- am-InGaZnO₄, O atom (of a hydroxyl; neighbours Zn at 1.95 Å (which has 4 O), Zn at 2.17 Å (4 O), In at 2.27 Å (6 O); H at 0.972 Å; 0.97 Å from the defect) at interstitial H (charge -1; as a hydroxyl; nearest metals Zn at 2.3 Å, In at 2.4 Å, Zn at 2.4 Å, Zn at 2.5 Å and Zn at 2.8 Å): HSE06 on r²SCAN geometries (remark: such values missed their lab check; a learned potential made the glass; it may ionize in a larger cell; metals trap two of the electrons, and in HSE06 such forms are almost never as stable as charge +1; includes a lasting rearrangement of the glass) quadrupole coupling C_Q of ¹⁷O -5.31 MHz, field-gradient asymmetry η 0.37